Computed values

Si$_2$N$_2$O glass, reaction Si-O + NH3 → Si-NH2 + H-O of one molecule with one Si-O bond, scissile bond 1.67 Å, one site picked for low product energy, Si reaction center bound to 2 O and 2 N, departing O bound to 2 Si at 89° from the scissile bond
functional: r2SCAN+rVV10
remark: a learned potential made the glass
theoretical Γ-point band gap of the cell before the molecule is introduced: 3.21 eV
theoretical HOMO–LUMO gap of the reactant-complex cell at Γ: 3.29 eV
theoretical zone-center band gap of the reacted supercell: 3.24 eV

amorphous SiOCN with 11% H (modelled as Si40O40N18C10H14), reaction Si-O + NH3 → Si-NH2 + H-O of one molecule with one Si-O bond, at one 1.63 Å bond picked as typical, with the attacked Si bonded to 1 O, 2 N and 1 C, and the leaving O to 2 Si at an angle of 114° to the bond
functional: PBE0-D3(BJ) on r2SCAN+rVV10 geometries
remark: the glass is a bond-switching model
theoretical Γ-point band gap of the cell before the molecule is introduced: 6.67 eV
theoretical HOMO–LUMO gap of the reactant-complex cell at Γ: 6.71 eV
theoretical Γ-point band gap of the cell at the transition state: 6.44 eV
theoretical zone-center band gap of the reacted supercell: 6.59 eV

a-SiBCN (8 at.% H, Si$_{28}$B$_{24}$N$_{54}$C$_8$H$_{10}$ supercell), reaction B-N + NH3 → B-NH2 + H-N of one molecule with one B-N bond, one B–N bond (1.48 Å) chosen for a low-lying TS, with 2 N and 1 C around the attacked B, and 2 B and 1 Si around the leaving N, whose other bonds lie at 102° and 112° to it
functional: PBE0-D3(BJ) on r2SCAN+rVV10 geometries
remark: the glass is a bond-switching model; this glass's gap and easiest reactions may be those of defects
theoretical Γ-point band gap of the cell before the molecule is introduced: 4.30 eV
theoretical HOMO–LUMO gap of the reactant-complex cell at Γ: 4.23 eV

hydrogenated amorphous silicon carbide (SiC:H) with 42% H (modelled as Si40C44H60), reaction Si-Si + H2 → Si-H + H-Si of one molecule with one Si-Si bond, at one 2.29 Å bond picked for a low transition state, with the attacked Si bonded to 2 C and 2 Si, and the leaving Si to 1 H, 2 C and 1 Si at angles of 94°, 107° and 116° to the bond
functional: PBE0-D3(BJ) on r2SCAN+rVV10 geometries
remark: the glass is a bond-switching model
theoretical Γ-point band gap of the cell before the molecule is introduced: 4.35 eV
theoretical HOMO–LUMO gap of the reactant-complex cell at Γ: 4.38 eV
theoretical Γ-point band gap of the cell at the transition state: 4.34 eV
theoretical zone-center band gap of the reacted supercell: 4.81 eV

amorphous La2Si2O7, reaction La-O + HF → La-F + H-O of one molecule with one La-O bond, at one 2.38 Å bond picked for a low transition state, with the attacked La bonded to 6 O, and the leaving O to 1 Si and 2 La at angles of 105° and 138° to the bond
functional: PBE0-D3(BJ) on r2SCAN+rVV10 geometries
remark: a learned potential made the glass; the molecule falls apart with no barrier; the attacked bond doesn't fully break
theoretical zone-center band gap of the reacted supercell: 6.71 eV

carbon-doped oxide (SiCOH) with one CH3 per Si (amorphous Si$_{22}$C$_{22}$O$_{33}$H$_{66}$ model), reaction Si-CH3 + HCl → Si-Cl + CH4 of one molecule with one Si-CH3 bond, for one representative 1.84 Å Si–C bond, attacked Si coordinated by 3 O and 1 C, leaving C by 3 H and 1 Si, at 111°, 111° and 111° to the breaking bond
functional: PBE0-D3(BJ) on r2SCAN+rVV10 geometries
remark: the glass is a bond-switching model
theoretical Γ-point band gap of the cell before the molecule is introduced: 7.60 eV
theoretical HOMO–LUMO gap of the reactant-complex cell at Γ: 7.74 eV
theoretical Γ-point band gap of the cell at the transition state: 6.45 eV
theoretical zone-center band gap of the reacted supercell: 7.73 eV

B-doped silica glass with B/Si = 4/15 (simulated as Si$_{30}$B$_8$O$_{72}$), reaction B-O + HF → B-F + H-O of one molecule with one B-O bond, at one 1.37 Å bond chosen for a low-energy saddle point, where the B under attack has 3 O neighbours and the leaving O has 1 B and 1 Si, its other bond lying at 125° to this one
functional: r2SCAN+rVV10
remark: the glass is a bond-switching model; the attacked bond doesn't fully break
theoretical Γ-point band gap of the cell at the transition state: 6.21 eV
theoretical zone-center band gap of the reacted supercell: 6.11 eV

Si$_{36}$N$_{22}$C$_{28}$H$_{54}$ model of a-SiCN:H at 39 at% H, reaction Si-H + HF → Si-F + H2 of one molecule with one Si-H bond, at one 1.49 Å Si–H bond selected for a low transition-state energy, attacked Si coordinated by 1 H, 2 N and 1 C, leaving H by 1 Si
functional: PBE0-D3(BJ) on r2SCAN+rVV10 geometries
remark: the glass is a bond-switching model; the highest of 2 saddles
theoretical Γ-point band gap of the cell at the transition state: 4.75 eV